Simulation summary

* rhombohedral As<sub>2</sub>SiTe<sub>4</sub> [R-3m]: vdW-DF3-opt2 net moment 0.00 μB/atom
* (021) monoclinic GePt<sub>5</sub> surface [C2/m]: DFT-r2SCAN work function 5.31 eV
* LiSc3O4 [I4/mmm]: DFT-r2SCAN calculated band gap 0.00 eV
* Pd2Se3 [Pmmn]: r2SCAN+rVV10 net moment 0.00 μB/atom
* mercury beryllium telluride (HgBeTe2) [I-42d]: DFT-r2SCAN shear modulus 25 GPa, Young's modulus 64 GPa
* tetragonal MgO<sub>6</sub>Sr<sub>2</sub>W [I4/m], gap: own, wavelength: 532, thickness: 500: r2SCAN with independent particles and HSE06's gap, at 532 nm refractive index at 532 nm, if that lies below the direct gap 2.10, birefringence at 532 nm, if that lies below the direct gap 0.008
* orthorhombic Bi<sub>2</sub>SSe<sub>2</sub> [Pnma]: Boltzmann equation in r2SCAN+rVV10 share of the lattice thermal conductivity that is tunnelling between modes at 300 K by the Boltzmann equation in r2SCAN 16.42 %, mean width of the phonons, as a share of their frequency, at 300 K by the Boltzmann equation in r2SCAN 3.85 %, mean lattice thermal conductivity at 300 K by the Boltzmann equation in r2SCAN 0.99 W/(m K)
* orthorhombic CuGaMnZn [Pmmm]: DFT-r2SCAN largest atomic moment 3.48 μB, magnetisation 0.00 T, size of the spin polarisation at Fermi level 0.00 %, lead of parallel spins over the best other order -80 meV per magnetic atom
* AgV3O8 [P21/m]: DFT-r2SCAN electronic permittivity by r2SCAN 6.14
* NaPd6PuO8 [Pm-3]: DFT-r2SCAN density 8.83 g/cm³, energy above competing phases 25 meV/atom, cohesive energy 4.47 eV/atom, states at Fermi level 0.32 per eV per atom
* chalcopyrite CdSiAs2 [I-42d]: strained cells' stresses (r2SCAN) longitudinal modulus, as AMSET was given it 115 GPa
* wolframite InO<sub>4</sub>Ta [P2/c]: DFT-HSE06 net moment 0.00 μB/atom
* Mg3Al4O9 [Cmm2]: Meep, on r2SCAN with the gap of HSE06 wire-grid extinction ratio at 193 nm 3.1 dB, wire-grid transmittance at 193 nm 79 %
* rhombohedral Mg<sub>7</sub>Nd<sub>2</sub> [R-3m]: DFT-r2SCAN phonon-limited resistivity at 300 K along the best direction in r2SCAN 65.70 μΩ cm
* BaSrTi2O6 [P4mm]: r2SCANh energy of formation -3.45 eV/atom
* (601) orthorhombic In<sub>5</sub>Sb<sub>3</sub>SnTe surface [C222<sub>1</sub>]: r2SCAN+rVV10 surface energy 0.57 J/m2